{"formula": "TmFe2In", "sg": "Fm-3m, No. 225", "xc": "PBEsol", "net spin moment [μB per atom]": 1.40}
{"formula": "VTe", "sg": "Cmcm, No. 63", "xc": "WC", "remark": "doubtful: it relaxed to a cell whose proportions differ from the given one's by over 8%", "net spin moment [μB per atom]": 0.00}
{"formula": "Eu6Os8Zn15", "sg": "Fm-3m, No. 225", "xc": "PBE+U", "net spin moment [μB per atom]": 1.44}
{"formula": "Li4MoO4", "sg": "I4/m, No. 87", "xc": "LDA", "remark": "doubtful: the k-mesh, or the interpolation on it, may be too coarse", "net spin moment [μB per atom]": 0.06}
{"formula": "HfWV2O8", "sg": "P2, No. 3", "xc": "PBE", "net spin moment [μB per atom]": 0.33}
{"formula": "VNbO4", "sg": "P-42_1m, No. 113", "case": "biaxially strained by -2.4% in the (110) plane, cell otherwise fixed", "xc": "PBEsol", "net spin moment [μB per atom]": 0.33}
{"formula": "Ba2ZnOsO6", "sg": "Fm-3m, No. 225", "case": "pressurized to 3 GPa", "xc": "PBEsol", "net spin moment [μB per atom]": 0.20}
{"formula": "PbFe2TiO6", "sg": "R3, No. 146", "xc": "HSE06", "net spin moment [μB per atom]": 0.00}